GGA-PBEsol gives a neutral Te vacancy in BeTeO4 [I-4] (30-atom cell) a net μ_spin per cell of 2 Bohr magnetons and a maximum spin magnetic moment on a single atom of 0.296 Bohr magnetons.
revPBE predicts that a neutral Sb vacancy defect in ordered AlAs0.5Sb0.5 [P3m1, no. 156] (36-atom cell) (remark: doubtful) has a net μ_spin per cell of 0.313 Bohr magnetons and a maximum spin magnetic moment on a single atom of 0.019 Bohr magnetons.
GGA-PBE gives a neutral Te vacancy (site 4 of 4) in Mo2SSeTe2 [Cm] (24-atom cell) (remark: doubtful) a net μ_spin per cell of 0.104 Bohr magnetons and a maximum spin magnetic moment on a single atom of 0.070 Bohr magnetons.
GGA-PBE gives a neutral Ba vacancy defect in tetragonal barium titanate [P4mm, no. 99] (under -2.4% of biaxial strain in the (001) plane, 30-atom cell) (remark: doubtful) a net μ_spin per cell of 0.221 Bohr magnetons and a maximum spin magnetic moment on a single atom of 0.138 Bohr magnetons.
vdW-DF-cx predicts that a neutral Cl vacancy (next to 2 Ni) in NiSnO2Cl2 [Pmm2] (24-atom cell) has a net μ_spin per cell of 7.074 Bohr magnetons and a maximum spin magnetic moment on a single atom of 1.501 Bohr magnetons.
GGA-PBE predicts that a neutral F vacancy defect (3-fold site) in Y3SiF5 [P-62m, no. 189] (27-atom cell) (remark: doubtful) has a net μ_spin per cell of 0.333 Bohr magnetons and a maximum spin magnetic moment on a single atom of 0.031 Bohr magnetons.
GGA-PBEsol predicts that Ti substituting for Sc in orthorhombic lanthanum scandate (25% Ti) has a net μ_spin per cell of 1 Bohr magnetons and a maximum spin magnetic moment on a single atom of 0.500 Bohr magnetons.
HSEsol gives Ta substituting for W in TiWCN [P3m1] (25% Ta) a net μ_spin per cell of 3.331 Bohr magnetons and a maximum spin magnetic moment on a single atom of 0.686 Bohr magnetons.